Simulation summary

| Compound | Space group | Method | Remark | Static ε_r |
|---|---|---|---|---|
| ZnSnSeO₆ | P312, No. 149 | DFT-PBEsol | doubtful | 17 |